First-principles data

compound & symmetry & case & measured & functional & remark & result \\
\hline
In$_{3}$P$_{2}$Sb & I-4m2 & neutral missing phosphorus atom, 30-atom supercell, referenced to the pure elements & - & PBE+D3 & doubtful: it includes the strain energy of another functional's geometry & formation energy 1.99 eV \\
NbO$_{6}$Rb$_{2}$Ta & I4mm & - & - & HSE06@PBE & - & theoretical band gap 3.85 eV \\
In$_{7}$P$_{2}$S$_{7}$Sb$_{7}$Te$_{12}$ & P1 & dopant pair: middle & - & r²SCAN+D3(BJ) & doubtful: the cells may differ in a second way, such as a distortion that only some of them made, so their differences needn't come from the stated change & pair interaction energy E$_{int}$ (negative values indicate attraction) 0.399 eV \\
(111) bcc Mo surface & - & film thickness 7.2 Å & - & GGA-PBE & - & electronic DOS in a window of about ±0.2 eV centered on the Fermi energy 0.946 states/eV per atom \\
MoTa$_{2}$W$_{2}$ & Fmm2 & - & - & GGA-PBE & doubtful: it includes the strain energy of another functional's geometry & E$_{f}$ -0.04 eV atom⁻¹ \\
(010) PtSi$_{2}$Zr surface & Pmc2$_{1}$ & film thickness 6.9 Å & - & GGA-PBEsol & - & average nearest-neighbor distance 2.511 Å; film thickness t from the outermost nuclear positions 5.894 Å; minimum distance between any two atoms 2.473 Å \\
CaCl2-type O$_{2}$Ti & - & substitutional hydrogen on the oxygen site, 3.12% H-doped, under -1.5% (100) epitaxial strain & - & GGA-PBE & - & lattice parameter along the a axis 4.574 Å; b 4.737 Å; lattice parameter c 2.919 Å; ⟨d$_{NN}$⟩ (dopant site, 3-fold coordination) 2.106 Å; relative change in volume per atom 0.187 % \\
(100) Bi$_{2}$O$_{2}$S surface & I4/mmm & film thickness 3.8 Å & - & GGA-PBEsol & - & average nearest-neighbor distance 2.246 Å; film thickness t from the outermost nuclear positions 2.175 Å; minimum distance between any two atoms 2.100 Å \\
AlN$_{6}$Sc$_{3}$Y$_{2}$ & Pmmm & - & - & PET-OMat-S (machine-learned potential) & - & G$_{Hill}$ 122.5 GPa; polycrystalline Young's modulus (Hill) 298.9 GPa; highest zone-center phonon frequency of the computed cell 659.5 cm⁻¹ \\
Si & C2/m & - & Si (α): band gap 1.1 eV & HSE & - & theoretical largest energy gap near the Fermi level 0.903 eV; theoretical ε(lowest unoccupied) − ε(highest occupied) 0.903 eV \\
WTiO4 & Cmmm & - & - & PET-MAD-S 1.6 (machine-learned potential) & - & G$_{Hill}$ 89.27 GPa; polycrystalline Young's modulus (Hill) 238.4 GPa \\
(11-20) AlCu surface & P-6m2 & film thickness 12.4 Å & bulk AlCu (C2/m): band gap 0 eV (metallic, no gap) & r²SCAN & - & theoretical band gap 0.00 eV \\
HfSSe & - & sheet & - & SCAN & doubtful & electron affinity (EA) 5.64 eV \\
BaNa$_{2}$S$_{2}$ & P-3m1 & neutral sulfur interstitial, 30-atom supercell, referenced to the pure elements & - & GGA-PBE & doubtful: it includes the strain energy of another functional's geometry & formation energy 0.88 eV \\
GaAl2SbAs2 & I-4m2 & (100) surface, 6.3 Å film & - & GGA-PBE & - & ionization energy 4.92 eV \\
Al$_{3}$O$_{6}$Sc & R3 & neutral missing scandium atom, 40-site supercell & - & GGA-PBEsol & - & net spin magnetisation per cell 3 Bohr magnetons; max. atomic spin moment m$_{s}$ 0.284 Bohr magnetons \\